Simulation summary

(0001) face of beta-Si3N4 carrying 6.0 NH2 and 6.0 NH groups per square nanometer, etch step (*N)2(*NH)Si(OCH3) + HF(g) → (*N)2(*NH)SiF + CH3OH(g) (HF replacing OCH3), in-plane cell area of 1.50 nm² by transition-state theory on r²SCAN+rVV10 (remark: this method missed its lab check on barriers) -> log10 of the rate constant of crossing the barrier in s⁻¹ (from the adsorbed state, 25 °C) -22.8, log10 of the rate constant of crossing the barrier in s⁻¹ (from the adsorbed state, 250 °C) -7.9, log10 of the rate constant of crossing the barrier in s⁻¹ (from the adsorbed state, 600 °C) 0.0
H:Si(100)-2×1 with both atoms of every dimer singly terminated, reaction Si-H* + Ta(OEt)5 → Si-Ta(OEt)4* + EtOH (ligand exchange on a hydrogen-ended surface), simulation cell of area 1.18 nm² by transition-state theory on HSE06-D3(BJ)//r²SCAN+rVV10 (remark: not checked against measurements; crowded by its periodic images) -> log10 of the rate constant of crossing the barrier in s⁻¹ (from the adsorbed state, 100 °C) -0.4, log10 of the rate constant of crossing the barrier in s⁻¹ (from the adsorbed state, 200 °C) 2.5, log10 of the rate constant of crossing the barrier in s⁻¹ (from the adsorbed state, 300 °C) 4.3, log10 of the rate constant of crossing the barrier in s⁻¹ (from the adsorbed state, 400 °C) 5.6
α-cristobalite SiO2(101) with 4.9 single Si-OH groups per nm², reaction O-Ni(EtCp)* + H2O → O-Ni(OH)* + EtCpH (co-reactant's ligand exchange; following O-H* + Ni(EtCp)2 → O-Ni(EtCp)* + EtCpH; the grafted Ni is bonded to one O and one OH of the surface), surface supercell of 1.63 nm² by transition-state theory on HSE06-D3(BJ)//r²SCAN+rVV10 (remark: r2SCAN+rVV10 missed its lab check on barriers; a lower path may exist; the products lie above the transition state) -> log10 of the rate constant of crossing the barrier in s⁻¹ (from the adsorbed state, 300 °C) 3.3, log10 of the rate constant of crossing the barrier in s⁻¹ (from the adsorbed state, 400 °C) 4.7